Calculated properties

GGA-PBEsol run on (10-10) Au1 Co1 Cu1 Sn3 surface in P-3m1, slab thickness = 3.5 Å finished: density of states within about 0.2 eV of the Fermi level = 0.832 states/eV per atom
GGA-PBEsol run on MoPd5 in Cmmm, (010) surface, 5.8 Å film finished: density of states within about 0.2 eV of the Fermi level = 1.105 states/eV per atom
optB86b-vdW run on PdCuSn in I4/mmm, (001) surface, 13.5 Å film (remark: doubtful) finished: density of states within about 0.2 eV of the Fermi level = 0.564 states/eV per atom
GGA-PBEsol run on (11-20) AlB2-type gadolinium diboride surface, slab thickness = 4.9 Å finished: density of states within about 0.2 eV of the Fermi level = 0.686 states/eV per atom, spin polarisation near the Fermi level = -1.73 %, largest spin moment on one atom = 6.988 μB